At the rev-vdW-DF2 level, an ordered monolayer of the phosphonic acid C6H6F9O3P (R-PO(OH)2 → RPO3H* + H*, R = 1H,1H,2H,2H-perfluorohexyl, H* on a surface anion) on clean (10-10) facet of GaN (areal density 2.03 nm⁻², 1-molecule supercell) (remark: this kind of calculation missed its lab check; such changes were mostly too negative; protons moved, so the layer isn't quite the equation's product) shows a work function change upon coating (vacuum level shift, no band bending) of 1.08 eV.
According to B2GP-PLYP-D3(BJ)//ωB97X-D3(BJ), the gas-phase dissociative electron attachment e⁻ + ScCl3(NMe3) → ScCl2(NMe3) + Cl⁻ (remark: not checked against measurements) has a thermodynamic threshold (T = 0 K) of 2.00 eV.
According to r2SCAN on HSE06 geometries, a nitrogen–tantalum defect pair (N_O–Ta_Hf) in monoclinic hafnium oxide in P21/c, monoclinic (charge -1, spin 1/2, on the O site with 4 Hf at a mean 2.20 Å, about C1 symmetry, nucleus: N with 3 Hf at 2.11 to 2.16 Å and 1 Ta at 2.12 Å, part of the defect, 2.12 Å from the atom with the most spin) has a ¹⁴N quadrupole coupling constant e²qQ/h of -0.74 MHz and a Voronoi atomic spin population ρ of 0.026 electrons.
According to harmonic transition-state theory on RPBE//rev-vdW-DF2, the reaction SiFI3* → SiI3* + F* on Si-terminated hexagonal MoSi2(10-11) (remark: the surface itself rearranges; an adsorbate has partly split) has a log10 of the reverse rate constant in s⁻¹ at 300 °C, per site at unit coverages of -0.1.
According to rev-vdW-DF2, adsorbed CH2CHCCH on Al-terminated Ni2Al3(10-11) (remark: this method missed its lab check) has an adsorption energy, with more negative values meaning stronger binding of -3.63 eV and an E_form using CH4 gas and H2 gas as references of 3.27 eV.
At the CCSD(T) with measured sublimation enthalpies level, the reaction [Al(CH3)2Cl]2(g) + 1/3 [CuI]3(g) → Cu(s) + Al(CH3)2I(g) + Al(CH3)Cl2(g) + CH3(g) shows a ΔrH(298 K) of 2.57 eV.
According to r2SCAN, an ordered alloy with antimony at a site fraction x = 1/4 on the arsenic sublattice of gallium arsenide (GaAs) in F-43m, cubic (cell formula Ga4As3Sb, SG P-43m, charge 0) (remark: good to about 1 Å³) has a ΔV per Sb atom vs. the undoped host of 11.9 Å3.
According to r2SCAN+rVV10 on rev-vdW-DF2 geometries, an ordered monolayer of the phosphonic acid C6H2F5O3P (R-PO(OH)2 → RPO3H* + ½ H2, R = pentafluorophenyl) on unmodified iridium (111) (areal density 2.62 nm⁻², 1-molecule supercell) (remark: this kind of calculation missed its lab check; such changes were mostly too negative) has a ΔΦ of -0.69 eV.
At the LAK ΔSCF on r2SCAN geometries level, a Zn atom (neighbours O at 1.92, 1.99, 2.04 and 2.16 Å; nearest metal In at 2.80 Å) in a-InGaZnO4 (cooling rate 3 K/ps) (sample 6, generated by quenching, no defect introduced) (remark: not checked against measurements; a learned potential made the glass) shows a ΔEB(Zn 2p) with respect to the pristine-film Zn average of 0.24 eV.
At the PBEsol on r2SCAN geometries level, iridium diffusing by the vacancy mechanism in tungsten carbide (WC) in P-6m2, hexagonal (on the C sublattice, in a pair with one C vacancy) (remark: the same calculation in r2SCAN missed its lab check) shows an activation energy of diffusion at a fixed vacancy concentration of 2.48 eV.
According to rev-vdW-DF2, In_Al in NiAl(100) (Al-terminated, top-plane site) (remark: this method missed its lab check on pure metals; run without spin, though it may be magnetic) has a seg. energy (ref. like site at depth 5.7 Å, negative favors this site) of -1.52 eV.
At the r2SCAN-D4//ωB97X-D3(BJ) level, the gas-phase reaction MoH2Cp2 + Si(OOH)(OSiH3)3 → MoH(OOSi(OSiH3)3)Cp2 + H2 (second reactant: a molecular model of a hydroperoxide; surface modeled: silica) (remark: not checked against measurements) shows an enthalpy of reaction at 298 K of -56.2 kJ/mol.